DFT results

Formula	Space group	Case	Theory	Remark	Result
freestanding (001)-oriented film of TiO2 in the α-PbO2 structure (Pbcn, 3 cation layers thick)	-	indexed on a 4.5 × 5.5 × 4.9 Å cell, bare	one-shot HSE06 on r2SCAN+rVV10 orbitals and geometries	not checked against measurements; the k-mesh can miss a band edge	ionisation energy I (mean of top and bottom faces) 7.67 eV
S at the (11-23)[1-100] symmetric tilt grain boundary in hcp Ru	-	substituting for Ru 1.2 Å from the boundary plane, one solute atom per 0.83 nm²	r²SCAN	this method missed its lab check	segregation energy relative to a substitutional site in bulk Ru (negative = favorable segregation) -1.91 eV
CH2C* + O* → CHC* + OH* step on the (110) surface of Mo	-	-	harmonic transition-state theory on rev-vdW-DF2	this method missed its lab check on barriers; only an estimate, as no saddle converged	log10(kf/s⁻¹) at 200 °C, per site at unit coverages 3.0; log10(kf/s⁻¹) at 300 °C, per site at unit coverages 4.7; log10(kf/s⁻¹) at 400 °C, per site at unit coverages 5.9; log10 of the reverse rate constant in s⁻¹ at 300 °C, per site at unit coverages 6.6
non-crystalline In–Ga–Zn oxide with [In]:[Ga]:[Zn] = 1:3:2	-	Ga atom (bonded to 4 O; 3.56 Å from the defect) at an O vacancy holding one H (charge +1; as H on metal; the missing O was bonded to 1 In, 1 Ga and 1 Zn; nearest metals Zn at 1.8 Å, In at 2.2 Å, Ga at 2.7 Å, Zn at 3.3 Å and Zn at 3.7 Å)	r²SCAN	such values missed their lab check; a learned potential made the glass	C_Q(⁷¹Ga) 24.4 MHz; electric field gradient asymmetry parameter 0.72
amorphous In2O3	-	O atom (bonded to 4 In at 2.15 to 2.33 Å), defect-free, quenched sample 4	HSE06 on r2SCAN geometries	such values missed their lab check; a learned potential made the glass	¹⁷O quadrupolar coupling constant C_Q 3.58 MHz
sphalerite-type AlN with Zn and Hf occupying 25% and 25% of the cation sublattice, respectively	-	stress-free, one quasi-random Al24Zn12Hf12N48 cell	r²SCAN	not checked against measurements	lattice constant a 4.567 angstrom
gas-phase reaction Ta(NtBu)(OH)3 → Ta(NtBu)(OH)2 + OH	-	-	CCSD(T)//PBE0-D3(BJ)	not checked against measurements	bond strength as the dissociation enthalpy at T = 298 K 522.6 kJ mol⁻¹
nitrogen-on-oxygen substitutional defect in amorphous indium-gallium-zinc oxide (In:Ga:Zn molar ratio of 1:1:4)	-	at an O site originally bonded to Ga at 1.82 Å, Zn at 1.89 Å, Zn at 1.92 Å	r²SCAN	a learned potential made the glass; not checked against measurements, and a related check on crystals missed; one site in one model; in a larger cell the conduction band may take its electrons	charge-state transition level (+1/-1) referenced to the VBM 0.66 eV
Mo replacing Al at the (101)[010] STGB in θ-CuAl2	-	one solute atom per 0.92 nm²	RPBE	not checked against measurements; a lower structure of the clean boundary exists	effect of solute on work of separation, per solute atom, Rice-Wang (positive = cohesion-enhancing, negative = embrittling), ground-state solute site on either fracture surface 0.36 eV
bare Si(100), with buckled dimers (p(2×2))	-	surface Si atom (bonded to 3 Si, and to N of the adsorbate; 0.2 Å below the adsorbate-free surface's top heavy atom) beside the adsorbed product of the step Hf(NEtMe)4 → Hf(NEtMe)3* + NEtMe*, coverage 0.85 per nm²	r2SCAN ΔSCF on r2SCAN+rVV10 geometries	its lab check passed, but had no case like this; the product may have lower forms	Si 2p3/2 binding energy (referenced to the vacuum level of the adsorbate-free surface, calibrated to one measured line) 104.51 eV; ΔEB(Si 2p3/2) relative to the substrate line 0.27 eV; initial-state component of the Si 2p3/2 binding energy shift with respect to the substrate line 0.07 eV; final-state contribution to the Si 2p3/2 core-level shift relative to the substrate peak 0.20 eV
α-cristobalite SiO2(101) with 4.9 NH2/nm²	-	reaction N-H* + Hf(NEtMe)4 → N-Hf(NEtMe)3* + HNEtMe (first ligand exchange), 1.63 nm² cell	transition-state theory on rev-vdW-DF2//r2SCAN+rVV10	r2SCAN+rVV10 missed its lab check on barriers; the surface is metastable, as it has a lower form	log₁₀ of the first-order rate constant for reaction from the adsorbed state, in s⁻¹, at 100 °C 4.6; log₁₀ of the first-order rate constant for reaction from the adsorbed state, in s⁻¹, at 200 °C 6.3; log₁₀ of the first-order rate constant for reaction from the adsorbed state, in s⁻¹, at 300 °C 7.3; log₁₀ of the first-order rate constant for reaction from the adsorbed state, in s⁻¹, at 400 °C 8.1
second transition state in the aqueous cleavage of the Ga-As bond of Ga(OH)2(H2O)-AsH2 (a cluster model of GaAs) by acid hydrolysis with H3O⁺	-	6 further explicit waters, etchant at 1 mol/L, hydrolysis; at this point: Ga-As breaks	ωB97M-V/SMD//B3LYP-D4	-	Ga-As WBO (bond to leaving group) 0.25; IAO atomic charge at the Ga centre 1.31 e; IAO charge on the leaving As 0.21 e
single Rh adatom on free-standing pristine monolayer h-BN under 6% biaxial tensile strain	-	where it lands	r2SCAN+rVV10	-	Bader partial charge of rhodium 0.14 e; Hirshfeld magnetic moment of Rh 0.93 μ_B; total magnetization 1 μ_B; d_min(Rh–N) 2.09 angstrom; d_min(Rh–B) 2.21 angstrom
Al	Fm-3m	exchange of a solute Mo atom with a neighboring Al vacancy, 2.83 Å jump with fractional vector 0, 0.5, 0.5	PBEsol + a wind-force scattering model	the same calculation in r2SCAN missed its lab check	electron-wind coefficient K = Z*_wind ρ for current along the jump (negative for a push along the electron flow) -1533 μΩ·cm
rutile TiO2 with 1 Y for Ti and 1 F for O in 8 formula units	-	lowest arrangement found, stress-free, space group Cm, the ideal rutile cell's axes a ≤ b	LDA	not checked against measurements; undoped rutile TiO2 comes out much too soft; includes local shifts around the defects	average Ti polar off-centering along a 0.041 angstrom; mean Ti polar displacement along the b axis 0.041 angstrom; c component of the average Ti polar displacement 0.005 angstrom; ionic polarisation (point-charge model, formal valences) 10.7 μC/cm2
InGaZnO4 (R3m) with Tl on 11.1% of the In sites (1.4×10²¹ cm⁻³)	-	crystal with Ga and Zn in separate layers, periodic array of neutral dopants, at the undoped r2SCAN lattice, no spin-orbit coupling	TASK on r2SCAN geometries	not checked against measurements	ΔE_VBM (doped minus undoped, host cores aligned) 0.011 eV; valence-band-edge spectral weight after doping 100 %; atom-projected weight of Tl at the valence band edge EV 0.1 %; doping-induced conduction band edge shift (aligned at the host cores) -0.215 eV; retained spectral weight at the conduction band minimum (CBM) 93 %; Tl character of the CBM 13 %
clean (0001) facet of Co	-	reaction Hf(NMe2)4 → Hf(NMe2)3* + NMe2* (Hf(NMe2)4 = tetrakis(dimethylamido)hafnium) at a full inhibitor layer of 3-hexyne (bound by hexyne → C6H9* + ½ H2; 3.4 per nm²), less one molecule per cell,, 1.47 nm² cell, gas at 10 Pa	transition-state theory on rev-vdW-DF2//r2SCAN+rVV10	not checked against measurements; from a constrained structure, not a true saddle; the product can fall back, so it assumes a further step that takes 1 s; with estimated vibrations	log10(r_net / s⁻¹) per site at 150 °C, competing reactions neglected -28.7; log10(r_net / s⁻¹) per site at 250 °C, competing reactions neglected -26.7; log10(r_net / s⁻¹) per site at 350 °C, competing reactions neglected -25.4
gaseous MoO3	-	-	PBE0-D3(BJ)	-	dipole moment μ 4.78 D; highest occupied molecular orbital (HOMO) level -9.13 eV; computed H-L gap 4.44 eV; ZPVE 23.6 kJ mol⁻¹; standard molar entropy at 298 K 284 J/(mol K)
AlSb	F-43m	N on Sb's site	r2SCAN+rVV10 with HSE06 band edges	spin-orbit coupling matters here, and is left out	charge-state transition level (0/-1) referenced to the VBM 1.33 eV; charge-state transition level (0/-1) under the CBM 0.43 eV
In2O3 (space group Ia-3) with 6.25% of the In atoms replaced by Sn (1.9×10²¹ cm⁻³)	-	periodic array of neutral dopants, site beside 6 O, at the undoped r2SCAN lattice, site symmetry -3, no spin-orbit coupling	HSE06 on r2SCAN geometries	not checked against measurements; another form is close in energy, and other methods may prefer it	ΔE_VBM (doped minus undoped, host cores aligned) -0.083 eV; valence-band-edge spectral weight after doping 96 %; atom-projected weight of Sn at the valence band edge EV 0.4 %; doping-induced conduction band edge shift (aligned at the host cores) -0.327 eV; retained spectral weight at the conduction band minimum (CBM) 98 %; Sn character of the CBM 5.0 %
Pca21-HfO2 90° domain wall (head-to-tail, (011) plane)	-	a twin that exchanges b and c, by the operation (a,c,b)	r2SCAN+rVV10	-	mean Hf bond length in the bulk-like region of a domain 2.143 angstrom; average hafnium bond length at the domain wall 2.146 angstrom; d_mean(Hf) at the domain-wall-motion transition state 2.152 angstrom
O vacancy occupied by a single H atom in amorphous In-Ga-Zn-O (In:Ga:Zn = 3:1:2)	-	mean over sites	HISS	a learned potential made the glass; not checked against measurements; leaves out sites that trap nothing, so probably too deep for the whole film; some of its traps are shallow in r2SCAN, and may ionise in a larger cell	charge-state transition level (+1/-1) under the CBM -0.70 eV; depth of the ε(+1/-1) transition level below the CBM, after any downhill hop at each charge -0.86 eV
hydrogenated amorphous silicon, with 10% H (modelled as H12Si108)	-	one Ar atom, at one cell's bottleneck, in a ring of 11 Si atoms, centred 0.77 Å from the nearest atom of the undisturbed glass, closest contact Ar to H 2.27 Å, at the transition state	r2SCAN+rVV10	a learned potential made the glass	maximum guest harmonic frequency in the frozen-host approximation 260 cm-1; harmonic vibrational frequency of the guest's 2nd highest mode with the glass atoms frozen 170 cm-1
hexagonal La2O3	P-3m1	H_{i}–v_{O} complex, charge -2, spin 3/2, on the O site with 4 La at a mean 2.39 Å, about C3v symmetry, nucleus: La with 7 O at 2.35 to 2.86 Å and 1 H at 2.44 Å, 6.07 Å from the atom with the most spin	HSE06	the ground state is unsure	Voronoi spin population of the atom 0.017 electrons; s-orbital spin population in the atom's PAW sphere 0.001 electrons; p-orbital spin population in the atom's PAW sphere 0.002 electrons; d contribution to the site's PAW-sphere spin magnetisation 0.009 electrons; f-orbital spin population in the atom's PAW sphere 0.003 electrons